{"formula": "InGaZnO4", "sg": "P2/m, no. 10", "case": "Os_{Ga} center, Ga and Zn ordered in rows, charge 0, spin 3/2, about Cs symmetry, nucleus: Os with 5 O at 1.95 to 2.22 Å, part of the defect and with the most spin", "xc": "HSE06", "remark": "transition-metal guests' couplings missed their lab check; much of the isotropic part may be the PAW potential's error; the PAW potential made test molecules' isotropic parts too large; the orbital term is left out, and may be large; the isotropic part lacks core polarization; in a test radical the isotropic part was over 25% off the all-electron value", "principal value of A(¹⁸⁹Os) with the smallest absolute value [MHz]": 1.21, "principal Os-189 HFCC of intermediate magnitude [MHz]": 54.8, "largest-magnitude principal value of the ¹⁸⁹Os hyperfine tensor [MHz]": -67.3}